Computed values

Calculations on the reaction O-H* + O-MoO2Cl* → (O)2MoO2* + HCl (later ligand exchange; following O-H* + MoO2Cl2 → O-MoO2Cl* + HCl; the grafted Mo is bonded to one O of the surface) on OH/H-terminated Si(100)-(2×1), one of each per dimer, with all OH groups on the same side of the dimer row (periodic surface cell, 1.18 nm²) with transition-state theory on RPBE//r2SCAN+rVV10 (remark: r2SCAN+rVV10 missed its lab check on barriers) yield a base-10 logarithm of the barrier-crossing rate constant in s⁻¹ at 100 °C of -1.9, a base-10 logarithm of the barrier-crossing rate constant in s⁻¹ at 200 °C of 1.0, a base-10 logarithm of the barrier-crossing rate constant in s⁻¹ at 300 °C of 2.9 and a base-10 logarithm of the barrier-crossing rate constant in s⁻¹ at 400 °C of 4.2.
With transition-state theory on ωB97M-V//r2SCAN+rVV10 with a CCSD(T) cluster correction, we obtain for the reaction O-AlMe(OiPr)* + H2O + H2O → O-Al(OH)(OiPr)* + CH4 + H2O (co-reactant's ligand exchange; following O-H* + AlMe2(OiPr) → O-AlMe(OiPr)* + CH4; the grafted Al is bonded to one O and one OH of the surface) on silanol-terminated SiO₂(101) in the α-cristobalite structure, αOH = 4.9 OH/nm² (single silanols only) (periodic surface cell, 1.63 nm²) (remark: r2SCAN+rVV10 missed its lab check on barriers) a base-10 logarithm of the rate constant (s⁻¹) at 100 °C, with the adsorbed state as the initial state of -4.7, a base-10 logarithm of the rate constant (s⁻¹) at 200 °C, with the adsorbed state as the initial state of -1.1, a base-10 logarithm of the rate constant (s⁻¹) at 300 °C, with the adsorbed state as the initial state of 1.2 and a base-10 logarithm of the rate constant (s⁻¹) at 400 °C, with the adsorbed state as the initial state of 2.8.